First-principles data

Calculations on the loss of one O atom from adsorbed CH3CCHC(CH2)O to the Co/Si-terminated CoSi(100) surface, leaving CH3CCHCCH2* and O* with harmonic transition-state theory on rev-vdW-DF2 (remark: this method missed its lab check on barriers) yield a log10 of the forward rate constant in s⁻¹ (200 °C) of 3.6, a log10 of the forward rate constant in s⁻¹ (300 °C) of 5.2, a log10 of the forward rate constant in s⁻¹ (400 °C) of 6.3 and a log10 of the backward rate constant in s⁻¹ (300 °C, per site at unit coverages) of 1.0.
With harmonic transition-state theory on RPBE//rev-vdW-DF2, we obtain for the reaction MoF6* + H* → MoF5* + HF* on Si-terminated tetragonal MoSi2(112) (remark: a much lower path may exist; only an estimate, as no saddle converged; further bonds break past the saddle) a log10 of the forward rate constant in s⁻¹ (200 °C, per site at unit coverages) of -10.9, a log10 of the forward rate constant in s⁻¹ (300 °C, per site at unit coverages) of -6.5, a log10 of the forward rate constant in s⁻¹ (400 °C, per site at unit coverages) of -3.4 and a log10 of the backward rate constant in s⁻¹ (300 °C, per site at unit coverages) of 2.4.
With harmonic transition-state theory on r²SCAN+rVV10//rev-vdW-DF2, we obtain for the loss of one I atom from adsorbed CoI2 to the Al/Co-terminated CoAl(110) surface, leaving CoI* and I* (remark: the same calculation in rev-vdW-DF2 missed its lab check on barriers; the energy of spin polarization is rev-vdW-DF2's; may be too high, as its change with spin is borrowed; the slab's lower magnetic state isn't used) a log10 of the forward rate constant in s⁻¹ (200 °C) of 7.6, a log10 of the forward rate constant in s⁻¹ (300 °C) of 8.4 and a log10 of the forward rate constant in s⁻¹ (400 °C) of 9.1.
Calculations on TaNF2(a) + H(a) → TaNF(a) + HF(a) on an ε-TaN(10-11) slab terminated by N atoms with harmonic transition-state theory on optB88-vdW//rev-vdW-DF2 (remark: the same calculation in rev-vdW-DF2 missed its lab check on barriers; the saddle is only one stage's, and another may be higher; freeing the products takes more than this barrier; DFT didn't follow the whole path; a reactant or product has no intact minimum) yield a log10 of the forward rate constant in s⁻¹ (200 °C, per site at unit coverages) of -19.7, a log10 of the forward rate constant in s⁻¹ (300 °C, per site at unit coverages) of -13.6 and a log10 of the forward rate constant in s⁻¹ (400 °C, per site at unit coverages) of -9.4.